crystal  case  functional  remark  out-of-plane expansion at the fault [angstrom]
hcp Ru₀.₆₆₇Rh₀.₃₃₃ random solid solution with the (0001) plane displaced by (1/2)(1/3)[11̄00]  neglecting segregation  r2SCAN meta-GGA  rough  0.10